Computed values

B8 BaO by DFT (r2SCAN) -> volume 20.5 Å3/atom
Au3AgPt2Cr2 [Fmmm] by MACE-MPA-0 (machine-learned potential) -> volume 16.7 Å3/atom